[scalar-relativistic MP2] two-atom system of uncharged Be and Au in free space, lowest electronic state found, head-on collision, by centre-of-mass energy (remark: not checked against measurements): distance of closest approach (at 1000 eV) = 0.3972 Å, distance of closest approach (at 3000 eV) = 0.254 Å
[scalar-relativistic CCSD(T)] an isolated pair of neutral F and As atoms, lowest electronic state found, head-on collision, by centre-of-mass energy (remark: not checked against measurements; less sure, as one determinant describes the pair poorly): distance of closest approach (at 3000 eV) = 0.2736 Å
[scalar-relativistic CCSD(T)] system of two uncharged Sr atoms in free space, lowest electronic state found, head-on collision, by centre-of-mass energy (remark: not checked against measurements): distance of closest approach (at 1000 eV) = 0.637 Å
[scalar-relativistic MP2] two-atom system of uncharged S and Ba in free space, lowest electronic state found, head-on collision, by centre-of-mass energy (remark: not checked against measurements): distance of closest approach (at 1000 eV) = 0.585 Å
[scalar-relativistic LDA] two-atom system of uncharged K and Re in free space, lowest electronic state found, head-on collision, by centre-of-mass energy (remark: not checked against measurements): distance of closest approach (at 300 eV) = 0.839 Å, distance of closest approach (at 1000 eV) = 0.608 Å, distance of closest approach (at 3000 eV) = 0.4312 Å
[scalar-relativistic Hartree-Fock] two-atom system of uncharged Si and Zn in free space, lowest electronic state found, head-on collision, by centre-of-mass energy (remark: not checked against measurements): distance of closest approach (at 1000 eV) = 0.4668 Å, distance of closest approach (at 3000 eV) = 0.3118 Å
[scalar-relativistic PBE0] two-atom system of uncharged Ge and In in free space, lowest electronic state found, head-on collision, by centre-of-mass energy (remark: not checked against measurements; the basis may hold a barely bound electron too tightly): distance of closest approach (at 3000 eV) = 0.4606 Å
[scalar-relativistic CCSD(T)] two-atom system of uncharged P and Nb in free space, lowest electronic state found, head-on collision, by centre-of-mass energy (remark: not checked against measurements): distance of closest approach (at 1 eV) = 1.681 Å, distance of closest approach (at 3 eV) = 1.624 Å, distance of closest approach (at 10 eV) = 1.487 Å, distance of closest approach (at 100 eV) = 1.022 Å, distance of closest approach (at 300 eV) = 0.771 Å, distance of closest approach (at 1000 eV) = 0.527 Å
[scalar-relativistic r²SCAN] two-atom system of uncharged Ti and Ag in free space, lowest electronic state found, head-on collision, by centre-of-mass energy (remark: not checked against measurements; r2SCAN's free Ti atom has a configuration that isn't the lowest in CCSD(T)): distance of closest approach (at 1 eV) = 1.926 Å, distance of closest approach (at 3 eV) = 1.795 Å, distance of closest approach (at 10 eV) = 1.568 Å, distance of closest approach (at 30 eV) = 1.322 Å, distance of closest approach (at 100 eV) = 1.049 Å, distance of closest approach (at 300 eV) = 0.816 Å
[scalar-relativistic ωB97M-V] an isolated pair of neutral Ni and In atoms, lowest electronic state found, head-on collision, by centre-of-mass energy (remark: not checked against measurements): distance of closest approach (at 1 eV) = 1.911 Å, distance of closest approach (at 3 eV) = 1.796 Å, distance of closest approach (at 10 eV) = 1.587 Å, distance of closest approach (at 30 eV) = 1.360 Å, distance of closest approach (at 100 eV) = 1.096 Å, distance of closest approach (at 300 eV) = 0.852 Å
[scalar-relativistic Hartree-Fock] two-atom system of uncharged Cd and Ir in free space, lowest electronic state found, head-on collision, by centre-of-mass energy (remark: not checked against measurements; lacks spin-orbit coupling, which matters here): distance of closest approach (at 1 eV) = 2.291 Å, distance of closest approach (at 3 eV) = 2.091 Å, distance of closest approach (at 10 eV) = 1.825 Å, distance of closest approach (at 30 eV) = 1.553 Å, distance of closest approach (at 100 eV) = 1.247 Å
[scalar-relativistic r²SCAN] two-atom system of uncharged Fe and Ge in free space, lowest electronic state found, head-on collision, by centre-of-mass energy (remark: not checked against measurements): distance of closest approach (at 1000 eV) = 0.541 Å, distance of closest approach (at 3000 eV) = 0.3837 Å
[scalar-relativistic CCSD(T)] two-atom system of uncharged Kr and Sb in free space, lowest electronic state found, head-on collision, by centre-of-mass energy (remark: not checked against measurements): distance of closest approach (at 1000 eV) = 0.686 Å, distance of closest approach (at 3000 eV) = 0.4812 Å
[scalar-relativistic LDA] two-atom system of uncharged Sn and Cs in free space, lowest electronic state found, head-on collision, by centre-of-mass energy (remark: not checked against measurements): distance of closest approach (at 1 eV) = 2.385 Å, distance of closest approach (at 3 eV) = 2.201 Å, distance of closest approach (at 10 eV) = 1.920 Å, distance of closest approach (at 30 eV) = 1.623 Å, distance of closest approach (at 100 eV) = 1.286 Å, distance of closest approach (at 300 eV) = 1.009 Å
[scalar-relativistic LDA] two-atom system of uncharged Sr and Nb in free space, lowest electronic state found, head-on collision, by centre-of-mass energy (remark: not checked against measurements): distance of closest approach (at 1 eV) = 2.011 Å, distance of closest approach (at 3 eV) = 1.876 Å, distance of closest approach (at 10 eV) = 1.666 Å, distance of closest approach (at 30 eV) = 1.436 Å, distance of closest approach (at 100 eV) = 1.157 Å, distance of closest approach (at 300 eV) = 0.905 Å
[scalar-relativistic PBE0] two-atom system of uncharged Cu and La in free space, lowest electronic state found, head-on collision, by centre-of-mass energy (remark: not checked against measurements): distance of closest approach (at 1 eV) = 1.917 Å, distance of closest approach (at 3 eV) = 1.788 Å, distance of closest approach (at 10 eV) = 1.578 Å, distance of closest approach (at 30 eV) = 1.350 Å, distance of closest approach (at 100 eV) = 1.088 Å, distance of closest approach (at 300 eV) = 0.868 Å
[scalar-relativistic ωB97M-V] an isolated pair of neutral Lu and W atoms, lowest electronic state found, head-on collision, by centre-of-mass energy (remark: not checked against measurements; lacks spin-orbit coupling, which matters here): distance of closest approach (at 1 eV) = 1.950 Å, distance of closest approach (at 3 eV) = 1.831 Å, distance of closest approach (at 10 eV) = 1.643 Å, distance of closest approach (at 30 eV) = 1.434 Å, distance of closest approach (at 100 eV) = 1.189 Å
[scalar-relativistic LDA] two-atom system of uncharged Mn and Re in free space, lowest electronic state found, head-on collision, by centre-of-mass energy (remark: not checked against measurements): distance of closest approach (at 300 eV) = 0.839 Å, distance of closest approach (at 1000 eV) = 0.636 Å, distance of closest approach (at 3000 eV) = 0.4602 Å
[scalar-relativistic PBE0] two-atom system of uncharged Li and Mn in free space, lowest electronic state found, head-on collision, by centre-of-mass energy (remark: not checked against measurements): distance of closest approach (at 1 eV) = 1.867 Å, distance of closest approach (at 3 eV) = 1.530 Å, distance of closest approach (at 10 eV) = 1.127 Å, distance of closest approach (at 30 eV) = 0.859 Å, distance of closest approach (at 100 eV) = 0.615 Å, distance of closest approach (at 300 eV) = 0.4173 Å
[scalar-relativistic PBE0] two-atom system of uncharged H and He in free space, lowest electronic state found, head-on collision, by centre-of-mass energy (remark: not checked against measurements): distance of closest approach (at 1 eV) = 1.223 Å, distance of closest approach (at 3 eV) = 0.835 Å, distance of closest approach (at 10 eV) = 0.4755 Å, distance of closest approach (at 30 eV) = 0.2845 Å, distance of closest approach (at 100 eV) = 0.1503 Å, distance of closest approach (at 300 eV) = 0.0712 Å
[scalar-relativistic PBE0] an isolated pair of neutral Mg and Bi atoms, lowest electronic state found, head-on collision, by centre-of-mass energy (remark: not checked against measurements; lacks spin-orbit coupling, which matters here): distance of closest approach (at 1 eV) = 2.177 Å, distance of closest approach (at 3 eV) = 1.975 Å, distance of closest approach (at 10 eV) = 1.679 Å, distance of closest approach (at 30 eV) = 1.374 Å, distance of closest approach (at 100 eV) = 1.064 Å
[scalar-relativistic PBE0] two-atom system of uncharged Cl and Cs in free space, lowest electronic state found, head-on collision, by centre-of-mass energy (remark: not checked against measurements): distance of closest approach (at 1000 eV) = 0.593 Å, distance of closest approach (at 3000 eV) = 0.4005 Å
[scalar-relativistic PBE0] an isolated pair of neutral K and La atoms, lowest electronic state found, head-on collision, by centre-of-mass energy (remark: not checked against measurements): distance of closest approach (at 1000 eV) = 0.604 Å, distance of closest approach (at 3000 eV) = 0.416 Å
[scalar-relativistic CCSD(T)] two-atom system of uncharged Xe and Tl in free space, lowest electronic state found, head-on collision, by centre-of-mass energy (remark: not checked against measurements; less sure, as one determinant describes the pair poorly): distance of closest approach (at 1000 eV) = 0.791 Å
[scalar-relativistic r²SCAN] two-atom system of uncharged Al and Ar in free space, lowest electronic state found, head-on collision, by centre-of-mass energy (remark: not checked against measurements): distance of closest approach (at 1 eV) = 2.207 Å, distance of closest approach (at 3 eV) = 1.861 Å, distance of closest approach (at 10 eV) = 1.524 Å, distance of closest approach (at 30 eV) = 1.243 Å, distance of closest approach (at 100 eV) = 0.919 Å, distance of closest approach (at 300 eV) = 0.635 Å
[scalar-relativistic Hartree-Fock] two-atom system of uncharged Cl and Cr in free space, lowest electronic state found, head-on collision, by centre-of-mass energy (remark: not checked against measurements): distance of closest approach (at 1 eV) = 1.734 Å, distance of closest approach (at 3 eV) = 1.651 Å, distance of closest approach (at 10 eV) = 1.474 Å, distance of closest approach (at 30 eV) = 1.227 Å, distance of closest approach (at 100 eV) = 0.928 Å, distance of closest approach (at 300 eV) = 0.703 Å
[scalar-relativistic LDA] an isolated pair of neutral Li and Ni atoms, lowest electronic state found, head-on collision, by centre-of-mass energy (remark: not checked against measurements): distance of closest approach (at 1 eV) = 1.319 Å, distance of closest approach (at 3 eV) = 1.184 Å, distance of closest approach (at 10 eV) = 0.993 Å, distance of closest approach (at 30 eV) = 0.808 Å, distance of closest approach (at 100 eV) = 0.601 Å, distance of closest approach (at 300 eV) = 0.4164 Å
[scalar-relativistic LDA] two-atom system of uncharged Ne and P in free space, lowest electronic state found, head-on collision, by centre-of-mass energy (remark: not checked against measurements): distance of closest approach (at 1000 eV) = 0.3487 Å, distance of closest approach (at 3000 eV) = 0.2142 Å
[scalar-relativistic CCSD(T)] two-atom system of uncharged O and V in free space, lowest electronic state found, head-on collision, by centre-of-mass energy (remark: not checked against measurements): distance of closest approach (at 1000 eV) = 0.3653 Å, distance of closest approach (at 3000 eV) = 0.2258 Å
[scalar-relativistic LDA] two-atom system of uncharged Cu and Ba in free space, lowest electronic state found, head-on collision, by centre-of-mass energy (remark: not checked against measurements): distance of closest approach (at 1000 eV) = 0.641 Å, distance of closest approach (at 3000 eV) = 0.4586 Å
[scalar-relativistic r²SCAN] an isolated pair of neutral P and Sc atoms, lowest electronic state found, head-on collision, by centre-of-mass energy (remark: not checked against measurements): distance of closest approach (at 1000 eV) = 0.4438 Å, distance of closest approach (at 3000 eV) = 0.2878 Å
[scalar-relativistic Hartree-Fock] two-atom system of uncharged Mn and Ta in free space, lowest electronic state found, head-on collision, by centre-of-mass energy (remark: not checked against measurements): distance of closest approach (at 300 eV) = 0.839 Å, distance of closest approach (at 1000 eV) = 0.632 Å, distance of closest approach (at 3000 eV) = 0.4565 Å